Calculated properties

We ran HSE06 on r²SCAN geometries on a Ga atom (bonded to 4 O at 1.82 to 1.87 Å) in low-density a-InGaZnO4 (ρ = 5.24 g/cm³) (melt-quench model no. 1, without defects) (remark: such values missed their lab check; a learned potential made the glass) and found that its ⁷¹Ga quadrupole coupling constant (C_Q) is 13.3 MHz. When O_i near the a-HfO2/a-In3GaZn2O8 interface (1.8 Å into the amorphous In3GaZn2O8 from interface 1, bonded to 1 Hf + 1 O at charge +2, bonded to 1 Hf + 2 Zn at charge -2) is calculated with HSE06 (remark: one site in one model; a metastable level; its depth differs with its charge; this method missed its lab check), the (-1/-2) charge transition level above the VBM of amorphous In3GaZn2O8 is 1.24 eV, the (-1/-2) charge transition level below the CBM of amorphous In3GaZn2O8 is 1.02 eV, the (-1/-2) charge transition level above the VBM of amorphous HfO2 is 1.59 eV and the (-1/-2) charge transition level below the CBM of amorphous HfO2 is 3.97 eV. When the V_O-V_Hf complex in monoclinic HfO2 (P21/c) (charge -3, spin 1/2, on the O site with 3 Hf at a mean 2.08 Å, about C1 symmetry, nucleus: O with 4 Hf at 2.10 to 2.27 Å, 2.1 Å from the atom with the most spin) is calculated with PBEsol on HSE06 geometries, the isotropic ¹⁷O HFCC is -6.56 MHz, the uniaxial hyperfine constant b of the oxygen-17 nucleus (A∥ = a + 2b) is -1.76 MHz and the integrated spin magnetization in the atom's Voronoi volume is 0.014 electrons. When an MFM capacitor at 0 V (ferroelectric: Pca21 Hf0.5Zr0.5O2 (111), both electrodes: Rh (111)) (4 cation planes thick, ordered alloy, fcc Rh strained to fit the film, abrupt single-domain model, polarization counted from cubic fluorite, at the interface that the polarization points away from) is calculated with r²SCAN+rVV10 (remark: not checked against measurements), the number of contacts per unit area between film O and electrode Rh atoms is 11.0 per nm², the d_min(O_film–Rh_electrode) is 1.97 Å, the ⟨d⟩ of O(film)–Rh(electrode) contacts is 2.18 Å, the number of contacts per unit area between film Zr and electrode Rh atoms is 17.7 per nm², the d_min(Zr_film–Rh_electrode) is 2.94 Å and the ⟨d⟩ of Zr(film)–Rh(electrode) contacts is 3.45 Å.